First-principles data

compound & case & functional & remark & energy of the transition state relative to the neutral dangling bond alone and H2O in the gas [eV] & energy of the final state relative to the neutral dangling bond alone and H2O in the gas [eV] \\
\hline
Ge DB (Ge_2Si back-bonded) near SiO$_{2}$/relaxed Si$_{0.25}$Ge$_{0.75}$(001) & 0.5 Å into the Si0.25Ge0.75 from interface 2, total charge 0, reaction: Ge• + H2O → Ge-OH + H & RPBE & one path at one site in one model; the bonds that change differ from those named; the released atom ends up bonded, not free; may include a change elsewhere in the stack; not checked against measurements & 1.42 & 0.76 \\